1. BiO8SSb5 (P1): optPBE-vdW volume 18 Å³ per atom
2. Br5In3Na2 (C2/m): rev-vdW-DF2 (remark: doubtful) mean electron mass 0.42 electron masses
3. MoSi2-type AlAu2, under uniaxial strain of +0.8% in the [110] direction: GGA-PBEsol (remark: without LO-TO splitting) top optical phonon 203 cm⁻¹
4. B3Ba4LiN6 (Im-3m): GGA-PBEsol volume 17 Å³ per atom